First-principles data

When the band of the antisymmetric Ge-H stretch of GeH3 bonded to Ge (2 modes per cell) at the reacting site after the step GeH4(g) → GeH3* + H* (at the two atoms of one dimer (bare Si and bare Ge)) on otherwise H-covered Si(001)-2×1 (2.4 nm² cell) is calculated with GGA-PBEsol (remark: not checked against measurements; the product may have lower forms; rough, from few k-points), the IR intensity per cell summed over both in-plane directions is 190 km/mol. We ran GGA-PBEsol on the band of the O-H stretch of OH bonded to Hf (the 3rd highest in wavenumber of 3 such; one mode per cell) at the reacting site before the step Hf-O-H* + SiH3(NiPr2) → Hf-O-SiH3* + HNiPr2 (earlier: HfCl4 binds at O-H and loses Cl as HCl, then H2O replaces the grafted group's Cl with OH, releasing HCl (three times)) on low-cristobalite SiO2(101) (single-silanol coverage: 4.9 nm⁻²) (slab model with a cell area of 1.6 nm²) (remark: not checked against measurements; rough, from few k-points) and found that its IR intensity per cell summed over both in-plane directions is 53 km/mol.